Task: estimate the HSE06 on r2SCAN geometries result for an O atom (bonded to 2 In and 1 Ga; 3.40 Å from the defect) at an O vacancy holding one H (charge +1; as H on metal; the missing O was bonded to 1 In and 2 Ga; nearest metals Ga at 1.9 Å, Ga at 2.1 Å, In at 2.3 Å, Zn at 2.8 Å and Zn at 3.1 Å) in amorphous form of InGaZnO4 (remark: such values missed their lab check; a learned potential made the glass; includes a lasting rearrangement of the glass).
Answer: ¹⁷O QCC (C_Q) 4.64 MHz